First-principles data

crystal	space group	system	functional	remark	result
Hhfac adsorbed on Ir(111)	-	Hhfac: hexafluoroacetylacetone (enol)	optB88-vdW//rev-vdW-DF2	the same calculation in rev-vdW-DF2 missed its lab check	adsorption energy (negative if bound) -1.73 eV; formation energy (against H2O(g), CH4(g), HF(g) and H2(g)) 7.81 eV
gas-phase reaction Si(NMe2)3(StBu) → Si(NMe2)3(SH) + Me2C=CH2	-	-	transition-state theory on PBE0-D3(BJ)	not checked against measurements	log10 of the high-pressure rate constant in s⁻¹ (200 °C) -9.1; log10 of the high-pressure rate constant in s⁻¹ (300 °C) -5.1; log10 of the high-pressure rate constant in s⁻¹ (400 °C) -2.2
amorphous In-Ga-Zn oxide (In:Ga:Zn = 5:1:6)	-	In atom (bonded to 6 O; 3.87 Å from the defect) at interstitial H (charge -1; as H on metal; nearest metals Zn at 1.7 Å, Zn at 1.8 Å, In at 2.6 Å, In at 2.9 Å and Ga at 3.0 Å)	HSE06 on r2SCAN geometries	such values missed their lab check, which had only other elements; a learned potential made the glass; usually not the lowest form at this charge	quadrupole coupling C_Q of ¹¹⁵In -223 MHz
first transition state in the aqueous cleavage of the Ge-O bond of GeH2(GeH3)-OH (a cluster model of germanium) by HF	-	3 further explicit waters, etchant at 1 mol/L, associative path; at this point: Ge-F forms and 4 H transfers	ωB97M-V/SMD//B3LYP-D4	-	Ge-O Wiberg bond order (bond to the leaving group) 0.51; intrinsic atomic orbital charge on the central Ge 0.70 e; intrinsic atomic orbital charge on the leaving O -0.88 e; Ge-F Wiberg bond order (forming bond) 0.26
amorphous Al2O3 surface with an OH density of 7.2 nm⁻²	-	reaction Hacac → acac* + H* (by O-H scission; Hacac = acetylacetone (enol)), 1.11 nm² cell, gas at 10 Pa	transition-state theory on optB88-vdW//r2SCAN+rVV10	r2SCAN+rVV10 missed its lab check on sticking probabilities; a lower path may exist; one patch of a glass that a learned potential made; the slab has a lower form; with estimated vibrations	log10 of the rate constant of the reaction from the adsorbed state in s⁻¹ (250 °C) 3.8
N on O's site in amorphous In-Ga oxide (In:Ga = 1:1)	-	at an O site originally bonded to Ga at 1.82 Å, Ga at 2.01 Å, In at 2.16 Å, In at 2.20 Å, Fermi level at the conduction band minimum, against ½N2 and ½O2	HISS	a learned potential made the glass; not checked against measurements, and a related check on crystals missed; a single hole may be bound too weakly; one site in one model	formation energy (charge 0) 4.87 eV
clean InAs (110) facet	-	reaction Zn (adatom) + In (top layer) → Zn (top layer) + In (adatom) (an adatom's exchange into the top layer), 1.57 nm² cell	transition-state theory on HSE06-D3(BJ)//r2SCAN+rVV10	not checked against measurements	log10 of the rate constant of crossing the barrier in s⁻¹ (400 °C) 5.0; log10 of the rate constant of crossing the barrier in s⁻¹ (550 °C) 6.4; log10 of the rate constant of crossing the barrier in s⁻¹ (700 °C) 7.3
gas-phase dissociation SeEtF → SeF + C2H5	-	-	CCSD(T)//ωB97X-D3(BJ)	not checked against measurements	bond dissociation energy at 0 K 2.70 eV
reaction Ru(cyclo[C(CHCH3)CHCHCHCH])* → Ru* + cyclo[C(CHCH3)CHCHCHCH]* on Al-terminated RuAl(100) precovered with 7.4 Al per nm²	-	1.07 nm² cell	harmonic transition-state theory on optB88-vdW//rev-vdW-DF2	the same calculation in rev-vdW-DF2 missed its lab check on clean surfaces' barriers; an adsorbed state may be short-lived; a lower path, on which other bonds change too, may exist; only an estimate, as no saddle converged	log10 of the backward rate constant in s⁻¹ (300 °C, per site at unit coverages) 4.5
pristine W(110)	-	reaction HfCp(NMe2)3 → C11H22HfN3* + H* (by C-H scission; HfCp(NMe2)3 = (cyclopentadienyl)tris(dimethylamido)hafnium) at a full inhibitor layer of ethanol (bound by EtOH → C2H5O* + ½ H2; 6.7 per nm²), 1.48 nm² cell, gas at 10 Pa	transition-state theory on r2SCAN+rVV10	not checked against measurements; a product has no bond to the surface, and might desorb; an unconfirmed saddle; with estimated vibrations	log10 of the reverse rate constant in s⁻¹ (250 °C) -1.4
Si-terminated bare CoSi2(111) surface (outermost trilayer Si-Co-Si)	-	Cl atom (in Cl5Si2; bonded to Si; one of 5 alike) of reacted Si2Cl6 (split into Cl5Si2 (on Co) and Cl (on Co and Si)), coverage 0.91 per nm²	r2SCAN ΔSCF on r2SCAN+rVV10 geometries	not checked against measurements; other products may be lower	initial-state part of the Cl 2p3/2 shift (relative to Cl bonded to Si in gaseous Si2Cl6, after adding the adsorbate-free surface's work function) -0.61 eV
amorphous InGaZnO4	-	O atom (neighbours Ga at 1.86 Å (which has 5 O), Ga at 1.88 Å (4 O), In at 2.31 Å (4 O), In at 2.42 Å (6 O); 3.77 Å from the defect) at an O vacancy (charge 0; the missing O was bonded to 3 In and 1 Zn; nearest metals In at 1.7 Å, Zn at 1.7 Å, In at 2.3 Å, In at 2.6 Å and Ga at 3.6 Å)	LAK ΔSCF on r2SCAN geometries	not checked against measurements; a learned potential made the glass	core-level O 1s binding-energy shift (relative to its element's mean in the defect-free film) 0.27 eV
GaN	P63mc, #186	Zr substituting for Ga at a prismatic stacking fault (PSF) on (11-20), with a shift of 1/2[1-101], charge +1	HSE06 on r2SCAN geometries	not checked against measurements	segregation energy (on the site nearest the fault plane, negative if bound) -0.105 eV
CdSe	F-43m, #216	glide on (111) with slip vector 1/2[1-10], in the glide set	PBEsol on r2SCAN geometries	not checked against measurements	unstable stacking fault energy (also relaxed sideways) 602 mJ/m²
O–Se pair (neutral atoms, isolated)	-	lowest electronic state found, head-on collision, by centre-of-mass energy	scalar-relativistic MP2	not checked against measurements	distance of closest approach (at 1000 eV) 0.4091 Å; distance of closest approach (at 3000 eV) 0.2637 Å
the reaction N2* → 2 N* on Sc/Si-terminated ScSi(010) (axes c < a < b)	-	-	r2SCAN+rVV10//rev-vdW-DF2	not checked against measurements	reaction energy (each species adsorbed separately) -1.02 eV
ordered Ge0.25Si0.75	P-4m2, #115	P in an interstitial position (P_{i}), an ordered alloy, with the pure elements as reservoirs	DFT-HSE06	a lower state may be missing; not checked against measurements	formation energy with Fermi level in mid gap 3.24 eV; most stable charge with Fermi level in mid gap 0.00 e; formation energy with Fermi level at valence band top (charge +1) 2.77 eV; formation energy with Fermi level at valence band top (charge 0) 3.24 eV; formation energy with Fermi level at valence band top (charge -1) 3.78 eV
(100) surface of β-ZrF4	-	ligand transfer F* + AlCl3 → Cl* + AlFCl2, which hands Cl to a top Zr atom (originally bonded to 6 F), 1.54 nm² cell	r2SCAN+rVV10	-	Bader charge of the reacting Zr atom at the transition state 2.83 e; Bader charge of the reacting F atom at the transition state -0.85 e; Bader charge of the reacting Al atom at the transition state 2.54 e; Bader charge of the reacting Cl atom at the transition state -0.62 e
Al(CH3)2F adsorbed on the Mo(110) surface	-	-	optB88-vdW//rev-vdW-DF2	the same calculation in rev-vdW-DF2 missed its lab check; a pose with a barely broken bond is lower; some starts fell apart, so it may be short-lived	adsorption energy (negative if bound) -1.75 eV; formation energy (against Al(s), CH4(g), HF(g) and H2(g)) -2.09 eV
a-Si3N4 with 4.3 NH2/nm² and 4.3 NH/nm²	-	reaction N-H* + SiMe2(nOct)(NMe2) → N-SiMe2(nOct)* + HNMe2 (SiMe2(nOct)(NMe2) = (dimethylamino)dimethyl(octyl)silane), 2.33 nm² cell	rev-vdW-DF2//r2SCAN+rVV10	not checked against measurements; its edge-sharing tetrahedra may be unusually reactive; one patch of a glass that a learned potential made; the slab has a lower form	reaction energy (from the separated reactants to the adsorbed products) -1.23 eV; reaction energy (from the separated reactants to the separated products) -0.75 eV; desorption energy of the gaseous product 0.48 eV
gas-phase dissociative electron attachment e⁻ + TiEt → Ti + C2H5⁻	-	-	r2SCAN-D4//ωB97X-D3(BJ)	not checked against measurements; a ground state's spin is unsure	thermochemical threshold energy at 0 K 2.95 eV
OH⁻-mediated Ge–Ge scission of GeH(GeH3)(SiH3)-GeH3 (a cluster representing SiGe) in aqueous medium	-	3 further explicit waters, etchant at 1 mol/L, direct path with no adduct	PBE0-D3(BJ)/SMD//B3LYP-D4	this method missed its lab check	Gibbs energy of the reactant complex relative to the separated reactants (25 °C) 28.1 kJ/mol; Gibbs energy of the first transition state relative to the separated reactants (Ge-O forms, Ge-Ge breaks and H transfer, 25 °C) 94.4 kJ/mol; Gibbs energy of the intermediate relative to the separated reactants (with the bond broken and a new group on the center, 25 °C) 93.4 kJ/mol; Gibbs energy of the second transition state relative to the separated reactants (H transfer, 25 °C) 112.8 kJ/mol; Gibbs energy of the product complex relative to the separated reactants (25 °C) 55.1 kJ/mol
diamond cubic Si	Fd-3m, #227	Se on a lattice site (Se_{Si}), charge +1, 1 unpaired electron, no free-carrier scattering, 1e20 defects/cm³	r2SCAN + T-matrix and Boltzmann transport	this method missed its lab check on dopants that give free carriers; leaves out scattering by the defect's spin or reorientation	mean phonon-defect scattering rate from the force-constant change alone (1 THz) 0.23 ns⁻¹; mean phonon-defect scattering rate from the force-constant change alone (1.5 THz) 1.4 ns⁻¹; mean phonon-defect scattering rate from the force-constant change alone (2 THz) 5.5 ns⁻¹; mean phonon-defect scattering rate from the force-constant change alone (3 THz) 82 ns⁻¹; mean phonon-defect scattering rate from the force-constant change alone (4 THz) 110 ns⁻¹; mean phonon-defect scattering rate from the force-constant change alone (6 THz) 64 ns⁻¹
O vacancy near the interface of orthorhombic Hf0.5Zr0.5O2(100) on amorphous SiO2	-	3.0 Å into the amorphous SiO2 from interface 1, at a site bonded to 2 Si	DFT-HSE06	one site in one model; this method missed its lab check	transition level above valence band of orthorhombic Hf0.5Zr0.5O2 (+2/0) 2.36 eV; transition level below conduction band of orthorhombic Hf0.5Zr0.5O2 (+2/0) 3.21 eV; transition level above valence band of amorphous SiO2 (+2/0) 2.85 eV; transition level below conduction band of amorphous SiO2 (+2/0) 4.62 eV
EtCpH on Rh(211)	-	EtCpH: 1-ethylcyclopentadiene	detailed balance with unit sticking on RPBE//rev-vdW-DF2	the same calculation in rev-vdW-DF2 missed its lab check on binding energies	log10 of the desorption rate constant in s⁻¹ (200 °C) 5.2; log10 of the desorption rate constant in s⁻¹ (300 °C) 7.5; log10 of the desorption rate constant in s⁻¹ (400 °C) 9.1
gas-phase dissociation TeCl(OiPr) → Te(OiPr) + Cl	-	-	B2GP-PLYP-D3(BJ)//ωB97X-D3(BJ)	not checked against measurements	bond dissociation energy at 0 K 2.67 eV
gas-phase dissociative ionization e⁻ + Ru(EtCp)Et(CO) → Ru(EtCp)Et + CO⁺ + 2 e⁻	-	-	r2SCAN-D4//ωB97X-D3(BJ)	not checked against measurements	thermochemical threshold energy at 0 K 16.39 eV
gaseous Nb(OH)3	-	name: trihydroxoniobium	PBE0-D3(BJ)//ωB97X-D3(BJ)	not checked against measurements	anion vertical detachment energy 0.61 eV
ordered Hf0.5Zr0.5O2	Pc, #7	Ti-for-Hf substitution (Ti_{Hf}), polar orthorhombic phase, Hf and Zr in alternate (001) planes, charge -2, spin 1, about C1 symmetry, nucleus: O with 2 Zr at 2.03 to 2.17 Å and 1 Hf at 2.10 Å, 3.59 Å from the atom with the most spin	r2SCAN on HSE06 geometries	in a test radical the isotropic part was over 25% off the all-electron value	isotropic ¹⁷O hyperfine coupling a -3.06 MHz; axial ¹⁷O hyperfine coupling b (A∥ = a + 2b) -0.76 MHz
gas-phase dissociative attachment (e + TeH(SiH3) → SiH3⁻ + TeH)	-	-	B2GP-PLYP-D3(BJ)//ωB97X-D3(BJ)	not checked against measurements	thermochemical threshold energy at 0 K 1.38 eV
β-SiC	-	Gd-for-Si substitution (Gd_{Si})	DFT-HSE06	not checked against measurements	zero phonon line (electron capture at charge 0) 1.22 eV; relaxation energy (electron capture at charge 0) 0.58 eV; mean phonon energy (electron capture at charge 0) 74 meV; lower bound on the Huang Rhys factor (electron capture at charge 0) 7.8; classical barrier to nonradiative capture (electron capture at charge 0) 0.18 eV; emission peak if radiative (electron capture at charge 0) 0.65 eV
perovskite (CaTiO3)_8 containing 5 substitutional Hf at Ti positions	-	one quasi-random cell, stress-free	DFT-PBEsol	not checked against measurements	energy relative to 0.375 perovskite CaTiO3 + 0.625 perovskite CaHfO3 59.2 meV per formula unit